Simulation summary

beta-bismuth monoiodide
functional: DFT (LDA)
E_form: -0.70 eV atom⁻¹
experiment: formation enthalpy -13.33 kcal/mol (298 K)